DFT results

r²SCAN+rVV10 run on monoclinic Sn2InBi3Se8 (C2/m), (20-1) facet finished: ionization potential = 4.7 eV
the study of a defect (r²SCAN, against HSE06's band edges) run on Bi7Ta3O18 (C2/m), Pb on Bi's site finished: defect's formation energy in mid-gap, under the growth that favours it = -0.04 eV
r2SCAN meta-GGA run on rhombohedral Sn2Mg4Ca (R-3m) finished: magnetic moment = 0.0 μB/atom
G0W0@r²SCAN (with r²SCAN's spin-orbit coupling added) run on CdS (P63mc) finished: calculated least direct gap by G0W0 with spin-orbit coupling = 2.38 eV, calculated excess of the least direct gap over the band gap by G0W0 with spin-orbit coupling = 0.00 eV
r2SCAN meta-GGA run on TiBe4 (I4/mmm) finished: density = 2.81 g/cm³, energy above competing phases = 130 meV/atom, cohesive energy = 4.08 eV/atom, states at Fermi level = 0.36 per eV per atom
r2SCAN meta-GGA run on orthorhombic Mg40Sr8Ge16B (Fmmm), NM calculation finished: formation energy = -0.3 eV/atom
r2SCAN meta-GGA run on GdPd3 (Pm-3m), (111) surface (remark: on (111), S next to Gd, H to Gd and Pd) finished: barrier to splitting adsorbed H2S in r2SCAN = 0.13 eV, transition-state energy for splitting H2S in r2SCAN = -0.629 eV
r2SCAN meta-GGA run on monoclinic Ni3HfSi2 (C2/m), (100) facet finished: adsorption energy of whole H2O in r2SCAN = -1.23 eV
band alignment in G0W0 (on r²SCAN's bands) run on trigonal ZnMg2O3 (P-3m1), (10-12) facet, atoms: as cut finished: ionisation energy by G0W0 = 6.51 eV, electron affinity by G0W0 = 0.50 eV
r2SCAN meta-GGA run on monoclinic Zr5N2 (C2/c), (110) facet finished: surface energy = 2.0 J/m2
r²SCAN+U run on monoclinic TaMnO4 (P2/c) finished: formation energy = -2.7 eV/atom
G0W0@r²SCAN run on trigonal ZnGeTeO6 (P312), start: r²SCAN finished: least direct gap by G0W0 from r2SCAN = 4.74 eV, excess of the least direct gap over the band gap by G0W0 from r2SCAN = 0.12 eV
r2SCAN meta-GGA run on cubic GaReV6 (Pm-3) finished: volume = 14 Å³/atom
r2SCAN meta-GGA run on Co3AlSi5 (C2/c), (310) surface, no spin finished: work function = 5.0 eV
HSEsol run on monoclinic Sn8ZnPb7Te16 (Cm) finished: magnetic moment = 0.0 μB/atom
r2SCAN meta-GGA run on cubic InCo4Dy (F-43m) finished: density = 9.67 g/cm³, energy above competing phases = 94 meV/atom, states at Fermi level = 1.17 per eV per atom
HSE06 hybrid DFT run on InV3O9 (C2/c) finished: calculated band gap = 4.2 eV
r2SCAN meta-GGA run on chalcopyrite MgGeAs2, (110) facet (remark: on (110), next to As and Mg) finished: barrier to splitting gaseous H2 in r2SCAN = 0.784 eV, barrier to splitting adsorbed H2 in r2SCAN = 0.90 eV, transition-state energy for splitting H2 in r2SCAN = 0.78 eV, energy of H2's fragments side by side in r2SCAN = 0.74 eV
r2SCAN meta-GGA run on Hf12Sn3IrO32 (C2) finished: calculated band gap = 0.7 eV
HSE06 hybrid DFT run on rhombohedral SnLa3O6 (R-3) finished: calculated band gap = 3.3 eV
band alignment (HSE06, as a correction to r²SCAN+rVV10) run on stannite-type InZn2CuSe4, (110) facet finished: limiting barrier from GaAs by HSE06 = -0.49 eV, barrier for holes from GaAs by HSE06 at the most stable face = 0.52 eV, barrier for electrons from GaAs by HSE06 at the most stable face = -0.49 eV
r2SCAN meta-GGA run on orthorhombic Hg3Na5Cs (Cmcm) finished: volume = 35 Å³/atom
r²SCAN+rVV10 run on B2 AlIr (Pm-3m) finished: volume = 13 Å³/atom
r2SCAN meta-GGA run on tetragonal Cu3Zr4As8 (P-4m2) finished: formation energy = -0.7 eV/atom
r²SCAN+rVV10, without spin-orbit coupling, averaged at 300 K, over all directions run on orthorhombic Ga3SiCN3 (Pmn21) finished: mean hole mass = 1.01 mₑ
r²SCAN with the RPA's correction run on langasite-type TaGa3Ca3Si2O14, V_O× center finished: energy of a vacancy of the most electronegative element with the RPA's correction = 5.16 eV
HSE06 hybrid DFT run on trigonal FeKSiO4 (P31c) finished: magnetic moment = 0.0 μB/atom
r²SCAN+rVV10 run on tetragonal Nb3S2 (I4/mmm) finished: barrier to sliding = 11.23 meV/Å², barrier to sliding, at the harder gap if there are two = 11.23 meV/Å²
r2SCAN meta-GGA run on hexagonal ZnPdBa (P63/mmc) finished: magnetic moment = 0.0 μB/atom
HSE06 hybrid DFT run on Sn2P2S6 (R-3) finished: calculated least direct gap = 2.38 eV
r2SCAN meta-GGA run on cubic InCu2Ce (Fm-3m), (310) facet finished: work function = 3.6 eV
r2SCAN meta-GGA run on orthorhombic Ir5Nb3 (Cmmm), (221) facet finished: surface energy = 2.4 J/m2